Simulation summary

We ran r²SCAN, harmonic on Sc9Mo11Ge4Si12 [Pm] (element: Ge) and found that its 1D u<sub>rms</sub>(Ge) at 298 K (r2SCAN) is 0.06 angstrom. We ran r²SCAN, harmonic on Sc<sub>3</sub>GeS<sub>2</sub> [No. 71] and found that its 1D u<sub>rms</sub>(Ge) at 298 K (r2SCAN) is 0.071 angstrom. When V<sub>3</sub>Ru<sub>5</sub>CuGe [No. 160] (element: Ge) is calculated with r²SCAN, harmonic, the 1D u<sub>rms</sub>(Ge) at 298 K (r2SCAN) is 0.062 angstrom.